Computed values

r2SCAN meta-GGA predicts that BaZrCu [P4/nmm] (on the lattice of BaZrPt) has a mean distance to the nearest neighbour of 2.942 Å and a mean distance from the Cu site to its 4 nearest neighbours of 2.705 Å.

r2SCAN meta-GGA gives TiNiSi [P4/nmm] (on the lattice of ZrNiSi) a mean distance to the nearest neighbour of 2.519 Å and a mean distance from the Ti site to its 9 nearest neighbours of 2.768 Å.

r2SCAN meta-GGA gives BaPdPbSi₂ [I4mm] (on the lattice of BaPdGeSi2) a mean distance to the nearest neighbour of 2.642 Å and a mean distance from the Pb site to its 5 nearest neighbours of 2.744 Å.

HSE06 hybrid DFT gives Ba4SrAu2S7O [Cm] (+3% biaxial strain in the (100) plane, other dimensions held) a mean distance to the nearest neighbour of 2.503 Å, a shortest distance from Ba to its first shell of neighbours of 2.500 Å and a longest distance from Ba to its first shell of neighbours of 4.004 Å.

r²SCAN+D3(BJ) gives WSTe [P3̄m1] (+2.4% biaxial strain in the (0001) plane, other dimensions held) a mean distance to the nearest neighbour of 2.540 Å, a shortest distance from Te to its first shell of neighbours of 2.718 Å and a longest distance from Te to its first shell of neighbours of 2.718 Å.

HSE06 hybrid DFT gives BaSrCa2Ge2 [Pmn21] (on the lattice of BaSrCa2Sn2) a mean distance to the nearest neighbour of 3.291 Å and a mean distance from the Ge site to its 9 nearest neighbours of 3.508 Å.

r2SCAN meta-GGA gives RuNi₂Ag [R3̄m] (on the lattice of CoNi2Ag) a mean distance to the nearest neighbour of 2.528 Å and a mean distance from the Ru site to its 12 nearest neighbours of 2.550 Å.

DFT (PBEsol) predicts that MoVP [P6̄2m] (on the lattice of NbVP) has a mean distance to the nearest neighbour of 2.462 Å and a mean distance from the Mo site to its 11 nearest neighbours of 2.716 Å.

r2SCAN meta-GGA gives hafnium oxide [Pmn2₁] (+3.38% shear strain between [100] and [010]) a mean distance to the nearest neighbour of 2.067 Å, a shortest distance from O to its first shell of neighbours of 2.056 Å and a longest distance from O to its first shell of neighbours of 2.335 Å.

HSE06 hybrid DFT predicts that Mg₂SeTe [P4/mmm] (+3.38% shear strain between [100] and [001]) has a mean distance to the nearest neighbour of 2.848 Å, a shortest distance from Te to its first shell of neighbours of 2.848 Å and a longest distance from Te to its first shell of neighbours of 2.859 Å.

r2SCAN meta-GGA gives CaF2 [Fm-3m] (+3% biaxial strain in the (110) plane, other dimensions held) a mean distance to the nearest neighbour of 2.384 Å, a shortest distance from Ca to its first shell of neighbours of 2.384 Å and a longest distance from Ca to its first shell of neighbours of 2.422 Å.

DFT (PBEsol) predicts that Sn2Cd4SeTe5 [P3m1] (on the lattice of Sn2Ge4SeTe5) has a mean distance to the nearest neighbour of 2.980 Å and a mean distance from the Cd site to its 6 nearest neighbours of 2.982 Å.